compound & space group & case & functional & remark & result \\
\hline
CrRu$_3$B$_8$ & P$\bar{6}$m2, hexagonal & spin-orbit: if heavy & linear response in r²SCAN & - & electron-phonon coupling λ in r2SCAN, with any correction for spin-orbit coupling 0.27 \\
CrTiO3 & Cc & - & r²SCAN+U & - & magnetic moment 0.40 μB/atom \\
Ca$_2$Ge$_3$O$_8$ & R$\bar{3}$m, rhombohedral & - & HSE06 & - & formation energy -2.18 eV/atom \\
AlLaO$_6$SiSr & F-43m, #216 & temperature: 600 & r2SCAN & - & lattice thermal conductivity in its best direction at 600 K by the Boltzmann equation in r2SCAN 6.61 W/(m K); mean lattice thermal conductivity with one isotope of each element at 600 K by the Boltzmann equation in r2SCAN 6.62 W/(m K); share of the heat-carrying phonons' scattering that is by four-phonon collisions at 600 K by the Boltzmann equation in r2SCAN 10.0 %; free path beyond which half of the heat is carried at 600 K by the Boltzmann equation in r2SCAN 9.3 nm; lattice thermal conductivity along a at 600 K by the Boltzmann equation in r2SCAN 6.61 W/(m K); lattice thermal conductivity along b at 600 K by the Boltzmann equation in r2SCAN 6.61 W/(m K) \\
TiNbRu$_2$ & P4/mmm, tetragonal & - & r2SCAN & - & density 9.46 g/cm³; cohesive energy 6.47 eV/atom; states at Fermi level 0.711 per eV per atom \\
Tl2HgSnTe4 & I-42m & temperature: 300 & r²SCAN+rVV10 & - & lattice thermal conductivity along c at 300 K by the Boltzmann equation in r2SCAN 0.43 W/(m K) \\
Pd$_3$ThSe$_4$ & Pm$\bar{3}$n, cubic & - & r2SCAN & - & formation energy -0.94 eV/atom \\
NaYB$_8$ & Cmmm, orthorhombic & spin-orbit: if heavy & phonons alone in r²SCAN, at 300 K & - & phonon-limited resistivity at 300 K 28.62 μΩ cm; mean free path of electrons at 300 K in r2SCAN, with any correction for spin-orbit coupling 12.4 nm \\
Y$_2$O$_2$Te & I4/mmm, tetragonal & - & r2SCAN & - & formation energy -3.25 eV/atom \\
MnRuSn & Cmcm, orthorhombic & (0 2 1) facet & r2SCAN & - & surface energy 1.39 J/m2 \\
Tl$_3$AsSe$_3$ & R3m, rhombohedral & (11$\bar{2}$0) facet & r²SCAN+rVV10 & - & surface energy 0.38 J/m2 \\
ScP3O9 & Cc & - & r2SCAN & - & lattice thermal conductivity along a at 300 K by the Boltzmann equation in r2SCAN 1.72 W/(m K); lattice thermal conductivity along b at 300 K by the Boltzmann equation in r2SCAN 1.58 W/(m K); lattice thermal conductivity along c at 300 K by the Boltzmann equation in r2SCAN 1.69 W/(m K); free path beyond which half of the heat is carried at 300 K by the Boltzmann equation in r2SCAN 8.9 nm; mean lattice thermal conductivity with one isotope of each element at 300 K by the Boltzmann equation in r2SCAN 1.59 W/(m K); share of the heat-carrying phonons' scattering that is by four-phonon collisions at 300 K by the Boltzmann equation in r2SCAN 34.6 % \\
AlSi3C3N & P3m1 & - & PBE0 & - & volume 10.3 Å³/atom \\
TiTa$_3$O$_6$ & R$\bar{3}$, rhombohedral & temperature: 300, grain: 50 & r²SCAN+U & - & lattice thermal conductivity along c at 300 K by the Boltzmann equation in r2SCAN+U 13.50 W/(m K); share of the lattice thermal conductivity in r2SCAN+U at 300 K that is left in grains of 50 nm 33 % \\
W$_2$IrB$_2$ & Immm, orthorhombic & - & r2SCAN & - & bulk modulus 355 GPa \\
NaSr$_2$SbO & P4/mmm, tetragonal & - & HSE06 & - & computed band gap 0.99 eV \\
ScSiSe$_3$ & R$\bar{3}$, rhombohedral & temperature: 300 & r²SCAN+rVV10 & - & lattice thermal conductivity in its best direction at 300 K by the Boltzmann equation in r2SCAN 10.60 W/(m K); mean lattice thermal conductivity with one isotope of each element at 300 K by the Boltzmann equation in r2SCAN 7.82 W/(m K); share of the heat-carrying phonons' scattering that is by four-phonon collisions at 300 K by the Boltzmann equation in r2SCAN 4.8 %; free path beyond which half of the heat is carried at 300 K by the Boltzmann equation in r2SCAN 72.2 nm; lattice thermal conductivity along a at 300 K by the Boltzmann equation in r2SCAN 10.60 W/(m K); lattice thermal conductivity along b at 300 K by the Boltzmann equation in r2SCAN 10.60 W/(m K) \\
Cs$_2$CdZnAu$_2$Te$_4$ & C222, orthorhombic & - & r²SCANh & - & magnetic moment 0.00 μB/atom \\
Th3SnO8 & P2/c & (211) surface & r2SCAN & - & surface energy 1.06 J/m2 \\
Ta$_2$VO$_6$ & P4$_2$/mnm, tetragonal & temperature: 300, grain: 50 & r²SCAN+U & without scattering by spins & lattice thermal conductivity in its best direction at 300 K by the Boltzmann equation in r2SCAN+U 9.94 W/(m K); mean lattice thermal conductivity with one isotope of each element at 300 K by the Boltzmann equation in r2SCAN+U 9.54 W/(m K); lattice thermal conductivity along a at 300 K by the Boltzmann equation in r2SCAN+U 9.94 W/(m K); lattice thermal conductivity along b at 300 K by the Boltzmann equation in r2SCAN+U 9.94 W/(m K); lattice thermal conductivity along c at 300 K by the Boltzmann equation in r2SCAN+U 8.68 W/(m K) \\
LiMgIn2S4 & Imma & - & r2SCAN & - & magnetic moment 0.00 μB/atom \\
Gd$_2$W$_3$O$_{12}$ & P2$_1$3, cubic & - & HSE06, on the structure from r²SCAN & - & electronic permittivity 2.50 \\
CaHfO$_3$ & Cmcm, orthorhombic & - & r2SCAN & - & density 7.12 g/cm³; energy above competing phases 65 meV/atom; cohesive energy 6.98 eV/atom \\
2H-MoS$_2$ & P6$_3$/mmc, hexagonal & carriers: electrons & PBEsol, with HSE06's band energies & - & acoustic phonons' share of the electrons' resistance, to the nearest 5% 25 %; electrons' density-of-states mass on HSE06's bands 2.35 mₑ \\